Computed values

| formula | space group | theory | mean atomic volume [Å³/atom] |
|---|---|---|---|
| Zn2PtO4 | Cmmm | r2SCAN | 11 |